Calculations on a (110)-oriented surface of V2MnCo intermetallic (P4/mmm, #123) (4.0 Å film) with vdW-DF-cx yield a surface energy σ of 3.02 J m⁻².
Calculations on a (100)-oriented surface of PtNiSi2 (platinum nickel silicide) (Pmn2_1, #31) (7.0 Å film) with GGA-PBE yield a surface energy σ of 1.65 J m⁻².
With GGA-PBE, we obtain for PbSnSSe(11-20) surface (R3m, #160) (4.3 Å film) a surface energy σ of 0.13 J m⁻².
Calculations on Nb2GeSe(100) surface (Imm2, #44) (3.4 Å film) with GGA-PBE yield a surface energy σ of 1.28 J m⁻².